First-principles data

Calculations on trigonal AuAs [P3̄m1, trigonal] with PBEsol yield a resistivity times mean free path, ρλ (along c) of 18.41 10⁻¹⁶ Ω m².

With HSE06, we obtain for cubic InRhTiMg [F4̄3m, cubic] (in the MgTiRhAl lattice) a calculated band gap of 1.06 eV.